Calculated properties

## tetragonal Pb2Sn7Te10 in No. 123
r²SCAN+rVV10 results
ΔHf: -0.3 eV/atom

## cubic IrSi2 in No. 225
r2SCAN results
ΔHf: -0.5 eV/atom

## hexagonal HfTaMn4 in No. 187
r2SCAN results
ΔHf: -0.1 eV/atom

## Zr3Nb8C7 in P-3m1
r2SCAN results
ΔHf: -0.7 eV/atom

## orthorhombic Mn2Fe3Ge3 in No. 63
r2SCAN results
ΔHf: -0.1 eV/atom

## tetragonal Hg2SiTe4 in No. 82
r²SCAN+rVV10 results
ΔHf: -0.1 eV/atom

## triclinic Ag12Hg6SnGe6S23 in No. 1
r²SCANh results
ΔHf: -0.3 eV/atom

## tetragonal RuGaAl in No. 107
r2SCAN results
ΔHf: -0.6 eV/atom

## monoclinic TiVO4 in No. 10
r²SCAN+U results
ΔHf: -2.9 eV/atom

## triclinic Cs8LiZn10AsS16 in No. 1
r2SCAN results
ΔHf: -1.1 eV/atom

## orthorhombic HgSc2HfS6 in No. 74
r2SCAN results
ΔHf: -1.7 eV/atom

## monoclinic BiCo2SbS2 in No. 4
r²SCAN+rVV10 results
ΔHf: -0.3 eV/atom

## monoclinic Sr3As2S6 in No. 15
optB86b-vdW results
ΔHf: -1.3 eV/atom

## orthorhombic PdSiSe in No. 29
r²SCAN+rVV10 results
ΔHf: -0.5 eV/atom

## ZnGa2GeAs4 in I-42m
r2SCAN results
ΔHf: -0.3 eV/atom

## orthorhombic Mn8Si in No. 42
r2SCAN results
ΔHf: -0.1 eV/atom

## Ba15LaAcSn15O48 in P1
B3LYP results
ΔHf: -2.3 eV/atom

## α-ThP2O7
r2SCAN results
ΔHf: -3.0 eV/atom

## triclinic Ba16HgPt7O24 in No. 2, nonmagnetic calculation
HSE06 results
ΔHf: -2.0 eV/atom

## monoclinic TiGe2F8 in No. 12
r²SCAN+U+rVV10 results
ΔHf: -2.8 eV/atom

## tetragonal Pb2ThO4 in No. 139
r²SCAN+rVV10 results
ΔHf: -2.5 eV/atom

## CaLu2Rh2GeSi2 in Cmc21
r2SCAN results
ΔHf: -1.0 eV/atom

## tetragonal Hf2Au4ZnIn in No. 123
r2SCAN results
ΔHf: -0.5 eV/atom

## orthorhombic Ti4SiB7 in No. 47
r2SCAN results
ΔHf: -1.0 eV/atom

## orthorhombic HfPtB in No. 47
r2SCAN results
ΔHf: -1.0 eV/atom

## triclinic Hf5Ir2Cu3AlSn4 in No. 1
r2SCAN results
ΔHf: -0.6 eV/atom

## orthorhombic TaAsO4 in No. 29
r2SCAN results
ΔHf: -2.3 eV/atom

## orthorhombic Mn11Si5 in No. 38
r2SCAN results
ΔHf: -0.3 eV/atom

## orthorhombic LaAlS3 in No. 33
r²SCAN+rVV10 results
ΔHf: -1.9 eV/atom

## monoclinic ordered OsSiTe0.5Se0.5 in No. 4
PBEsol results
ΔHf: -0.2 eV/atom

## hexagonal KSc2HfTaN5 in No. 194
r²SCAN+rVV10 results
ΔHf: -1.8 eV/atom

## rhombohedral Hf2TaMoC4 in No. 166
r2SCAN results
ΔHf: -0.7 eV/atom